DFT results

Crystal; Symmetry; Theory; Elastic stiffness constant C44 [GPa]; max. Γ phonon freq. (computed cell) [cm-1]; νH; Polycrystalline longitudinal sound velocity [km/s]; Transverse sound velocity vt of the polycrystalline aggregate [km/s]; Debye characteristic temperature from elastic data [K]
rhombohedral Y2CoNiSe6; R-3, #148; PET-OMat-S (machine-learned potential); 19.88; 213.3; 0.360; 4.252; 1.986; 245.2